| crystal | symmetry | functional | remark | energy of mixing ΔE_mix (reference states: LuF₃ and ScF₃, both in space group P3̄m1) [meV atom⁻¹] |
|---|---|---|---|---|
| Lu2ScF9 | R-3 | B1WC | doubtful: it includes the strain energy of another functional's geometry | 4.566 |